Computed values

Formula; Space group; System; Functional; Remark; Result
magnesium metasilicate ilmenite; -; Mn substitutional on Si, 1 in 8; DFT-r2SCAN; -; "net spin magnetic moment per cell 3 μ_B; maximum local spin moment 2.615 μ_B"
Sc3InS; R-3m; Bi substituting for In, 1 in 7; DFT-r2SCAN; -; "cell length a 6.820 angstrom; c 8.292 angstrom; doped-site bond distance d_avg, averaged over the 12 nearest neighbours 3.513 angstrom; volume change per atom 0.387 %"
HfFePd6; P63/mmc; Au substituting for Pd (site 2 of 2), 1 in 24; DFT-r2SCAN; -; "cell length a 5.586 angstrom; c 9.043 angstrom; doped-site bond distance d_avg, averaged over the 12 nearest neighbours 2.802 angstrom; volume change per atom 0.515 %"
Ti8C5; #166; Ga substitutional on Ti (3-fold site), 1 in 16; DFT-HSE06; -; energy of substitution 1.89 eV
Ca2Bi3; #12; (010) surface plane, 9.0 Å film; DFT-HSE06; -; work function 2.23 eV
L10 TaIr; -; neutral H interstitial, 32-atom cell; rVV10; -; mean density of states in a window of roughly ±0.4 eV centred on E_F 0.710 states/eV per atom
SrMg2H6; #123; Sb substitutional on Mg, 1 in 8; PBE0; -; "calculated largest gap near E_F 1.915 eV; calculated energy gap between occupied and unoccupied states 1.735 eV; net spin magnetic moment per cell 1 μ_B; maximum local spin moment 0.443 μ_B"
Fe2CoPt3; -; (010) film, about 11 Å thick ({110} on the underlying tetragonal axes), with Mn for the outermost Fe; DFT-r2SCAN; -; total magnetic moment per atom 1.72 μB/atom
VB2 (vanadium diboride); -; (10-11)-oriented slab, about 8 Å thick; rVV10; -; work function 4.82 eV
CaRh2GaGe; #129; (100) surface plane, 6.2 Å film; vdW-DF; -; calculated electronic band gap 0.00 eV
InAlTe3; #160; Ge substitutional on Al, 1 in 7; DFT-HSE06; doubtful: it includes the strain energy of another functional's geometry; energy of substitution 0.42 eV
Ta2BP; #194; neutral missing Ta atom, 32-atom cell; DFT-r2SCAN; -; mean density of states in a window of roughly ±0.4 eV centred on E_F 0.311 states/eV per atom
Hf2RhAu3; #99; (110) surface plane, 7.4 Å film; DFT-r2SCAN; -; mean density of states in a window of roughly ±0.2 eV centred on E_F 0.554 states/eV per atom
HfCo2BGe; #107; -; r2SCAN+rVV10; -; calculated electronic band gap 0.00 eV
Sb6SSe3Te5; Cm; sheet, 1 layer; HSE06+D3; doubtful; E_vac − E_VBM 5.39 eV
CsAgSnCl6; #149; (11-20) surface plane, 6.8 Å film; HSEsol; doubtful: it includes the strain energy of another functional's geometry; E_surf 0.18 J/m²